First-principles data

monoclinic benzene (C6H6) (No. 14) by LDA (remark: doubtful) → directional harmonic mean hole mass ⟨1/m_h*⟩⁻¹ 2.164 m₀
orthorhombic C5H5BrClN (No. 29) by PBEsol+D3 (remark: doubtful) → directional harmonic mean hole mass ⟨1/m_h*⟩⁻¹ 5.347 m₀
tetragonal K2NaGeOF5 (No. 107), +0.75% isotropic strain within the (110) plane by r2SCAN → directional harmonic mean hole mass ⟨1/m_h*⟩⁻¹ 2.640 m₀, energy difference ΔE with respect to the unstrained lattice 0.219 meV per atom, mean in-plane normal stress in the tension-positive convention 0.770 GPa
NbSBr2 (C2) by r2SCAN+D3(BJ) (remark: doubtful) → directional harmonic mean hole mass ⟨1/m_h*⟩⁻¹ 7.323 m₀